| formula | symmetry | system | theory | remark | result |
|---|---|---|---|---|---|
| single gas-phase pair of neutral Kr and Pt atoms | - | lowest state found, impact parameter b = 0, vs. Ecm | scalar-relativistic CCSD(T) | not checked against measurements; lacks spin-orbit coupling, which matters here | internuclear separation at closest approach for E = 1 eV 2.025 Å; internuclear separation at closest approach for E = 3 eV 1.878 Å; internuclear separation at closest approach for E = 10 eV 1.669 Å; internuclear separation at closest approach for E = 30 eV 1.444 Å; internuclear separation at closest approach for E = 100 eV 1.180 Å |
| decomposition of adsorbed RuF to Ru and F adatoms on Ru(0001) precovered with 3.9 × 10¹⁴ C atoms/cm² | - | lateral cell area: 1.02 nm² | rev-vdW-DF2 | the search may have missed a lower arrangement of the layer | ruthenium-fluorine distance in the activated complex (bond being broken) 2.58 Å; imaginary frequency of the transition state (magnitude, rigid slab) 104 cm-1; net Bader charge of the adsorbate at the transition state -0.27 e; ΔZPE‡ (forward) -0.03 eV |
| gas-phase ligand exchange Ir(acac)(CO)2 + SiH(CH3)3 → IrH(CO)2 + Si(CH3)3(OC(CH3)(CHC(CH3)(O))) | - | acac: acetylacetonate | r2SCAN-D4//ωB97X-D3(BJ) | not checked against measurements | relative enthalpy ΔH of the singlet TS in step 1 of 2 at 298 K (separated reactants as zero) 65.5 kJ/mol |
| InGaZnO4 with an amorphous structure | - | O atom (bonded to 1 Ga and 3 Zn; 2.92 Å from the defect) at an O vacancy holding one H (charge +1; as H on metal; the missing O was bonded to 3 In and 1 Zn; nearest metals Zn at 1.8 Å, In at 2.2 Å, In at 2.3 Å, In at 2.5 Å and Zn at 3.0 Å) | HSE06 on r2SCAN geometries | such values missed their lab check; a learned potential made the glass; the sign means little, as η is near 1 | NQCC C_Q for ¹⁷O -1.77 MHz |
| pristine Cu(111) | - | O atom (in C5O5W; bonded to C; one of 5 alike) of reacted W(CO)6 (split into C5O5W (on Cu) and CO (on Cu)), surface coverage 1.14 nm⁻² | PBEsol ΔSCF on r2SCAN+rVV10 geometries | its lab check passed, but had no case like this; other products may be lower; a charge-transfer final state, so the main line may lie higher | O 1s BE (vs. EF, one-point calibration to experiment) 532.44 eV |
| the gas-phase dissociative ionization e⁻ + TaCl4(OMe) → TaCl3(OMe)⁺ + Cl + 2 e⁻ | - | - | B2GP-PLYP-D3(BJ)//ωB97X-D3(BJ) | not checked against measurements | thermochemical threshold Eth(0 K) 10.29 eV |
| amorphous SiO2 with 4.1×10¹⁴ OH/cm² | - | reaction [C5H13O2Si]* + Ru(dmbd)(CO)3 → [C5H13O2Si]Ru(dmbd)(CO)2* + CO (Ru(dmbd)(CO)3 = tricarbonyl(2,3-dimethylbutadiene)ruthenium) at a full inhibitor layer of trimethoxy(propyl)silane (bound by Si(nPr)(OMe)3 + H* → SiC5H13O2* + CH4O; 2.8 per nm²), less one molecule per cell,, 1.45 nm² slab cell, gas phase at 10 Pa | transition-state theory on optB88-vdW//r2SCAN+rVV10 | not checked against measurements; an unconfirmed saddle; one patch of a glass that a learned potential made; the slab has a lower form; with estimated vibrations | log10(net TOF / s⁻¹) at 150 °C, without competing reactions -14.4; log10(net TOF / s⁻¹) at 250 °C, without competing reactions -12.3; log10(net TOF / s⁻¹) at 350 °C, without competing reactions -10.9 |
| indium phosphide InP | F-43m | glide on (111) with slip vector 1/2[1-10], shuffle plane, n-type with a carrier density of 10×10²⁰ cm⁻³ | LDA on r2SCAN geometries | not checked against measurements | unstable stacking fault energy γ_usf with in-plane relaxation also allowed 532 mJ/m² |